First-principles data

According to r2SCAN, S incorporated on the P sublattice (S_{P}) (site 2 of 5) in AlIn6P5Sb2 (space group R3m) (with 5% sulfur) (remark: doubtful: the k-mesh, or the interpolation on it, may be too coarse) has an average distance from the dopant site to its 4 nearest neighbors of 2.663 Å.

According to r2SCAN, the (1 0 0) Cu2GaNi3 surface (space group Cmmm) (7.3-Å-thick slab) has an average DOS within approximately ±0.2 eV of the Fermi level of 0.712 states/eV per atom.

At the r2SCAN level, YCu4Ga8 (space group C2/m) shows an average DOS within approximately ±0.4 eV of the Fermi level of 0.266 states/eV per atom.

According to r2SCAN, a neutral Li interstitial defect (Li_{i}) in CaFeGaO4 (space group Cmcm) (28-atom supercell) (remark: doubtful) has a net μ_spin per cell of 0.403 μB and a max. atomic spin moment m_s of 3.812 μB.

At the OFR2 level, a neutral vacant Au site (Va_{Au}) (next to 5 In and 1 Sb) in Au4In3Sb (space group I4/mmm) (32-atom supercell) (remark: doubtful) shows an average DOS within approximately ±0.4 eV of the Fermi level of 0.352 states/eV per atom.

At the r2SCAN+D3(BJ) level, a nanosheet of GeI2La2 (space group R-3m) (3-layer stack) shows a conduction band minimum below the vacuum level of 4.4 eV.

According to r2SCAN, the (100) surface of Fe2Pd8Sb (space group C2/m) (20.0 Å film) has a total magnetic moment per atom of 0.8 μB/atom.

At the TASK level, Pd8AgZn2 (space group Immm) shows an average DOS within approximately ±0.4 eV of the Fermi level of 0.802 states/eV per atom.

According to LDA, the (10-11) Pt3Zn2 surface (space group R-3m) (4.8-Å-thick slab) (remark: doubtful: it includes the strain energy of another functional's geometry) has a specific surface energy of 2.4 J m⁻².

According to r2SCAN+rVV10, a neutral vacant Sc site (Va_{Sc}) in Sc2SiO5 (scandium oxyorthosilicate) (space group I4_1/amd) (32-atom supercell, elemental reference states) (remark: doubtful: it includes the strain energy of another functional's geometry) has a formation energy of 14.1 eV.

According to HSE06, the (11-20) Cl4CuLi3 surface (space group R3m) (3.8-Å-thick slab) has an ionisation energy of 7.1 eV.

At the r2SCAN level, the (110) surface of ZrCoNiZn (space group F-43m) (6.3 Å film) shows an average DOS within approximately ±0.2 eV of the Fermi level of 0.748 states/eV per atom.

According to MACE-MPA-0 (machine-learned potential), HfAuIn (space group P-6m2) has a volume per atom of 20 Å3/atom.

At the PET-OMat-S (machine-learned potential) level, Ba3O8SrV2 (space group Amm2) shows a Hill shear modulus of 51.29 GPa, a VRH Young's modulus of 130.0 GPa, a highest zone-center phonon frequency of the computed cell of 759.0 1/cm, a mixing energy relative to Sr2VO4 and Ba2VO4 in the I4/mmm structure of 10.99 meV atom⁻¹, a Hill-averaged Poisson ratio of 0.267 and a longitudinal wave speed c_L in a polycrystal of 5.356 km s⁻¹.

At the optB88-vdW level, Zr substituting for Ba (7-fold site) in Ba3Zn3Ga (space group P-1) (1 in 12) (remark: doubtful: it includes the strain energy of another functional's geometry) shows a substitution energy of 1.6 eV.

According to SOGGA, Zn incorporated on the Ga sublattice (Zn_{Ga}) in a sheet of BiGaSb2Se6 (substituted fraction x = 1/4) (remark: doubtful: it includes the strain energy of another functional's geometry) has a substitution energy of 0.2 eV.

According to SCAN, ordered In0.8Al0.2N (space group I-4m2) (remark: doubtful: it includes the strain energy of another functional's geometry) has a formation energy per atom of -0.4 eV atom⁻¹.

According to r2SCAN, a neutral H interstitial defect (H_{i}) in MnPt6Y (space group P4/mmm) (32-atom supercell) has an average DOS within approximately ±0.4 eV of the Fermi level of 0.635 states/eV per atom, a spin polarization ratio near the Fermi energy of 8.86 %, a net μ_spin per cell of 18.29 μB and a max. atomic spin moment m_s of 4.095 μB.

According to HSE06, Cd incorporated on the Ag sublattice (Cd_{Ag}) in AgCu6Ir (space group P4/mmm) (substituted fraction x = 1/4) has an average DOS within approximately ±0.4 eV of the Fermi level of 0.296 states/eV per atom.

According to r2SCAN+rVV10, O8Sc2V3 (space group C2/m) (remark: doubtful: it includes the strain energy of another functional's geometry) has a formation energy per atom of -3.2 eV atom⁻¹.

According to N12, the (1 0 1) Ga3Zr5 surface (space group I4/mcm) (11.9-Å-thick slab) has an average DOS within approximately ±0.2 eV of the Fermi level of 1.238 states/eV per atom.

At the mTASK level, the (0 1 0) RhSn4 surface (space group Ccce) (11.5-Å-thick slab) shows an average DOS within approximately ±0.2 eV of the Fermi level of 0.387 states/eV per atom.

According to rVV10, a nanosheet of ZrS3 (zirconium trisulfide) (space group P2_1/m) (1L) has an energy of cleavage of 0.4 J m⁻².

At the r2SCAN+rVV10 level, Hg incorporated on the In sublattice (Hg_{In}) (site 1 of 2) in In2N8Sc3Y3 (space group Pm) (substituted fraction x = 1/4) shows a substitution energy of 3.1 eV.